First-principles data

Within HSE06 with spin-orbit coupling, BiSbTe3 (R3m) is found to have a HSE06+SOC band gap of 0.00 eV.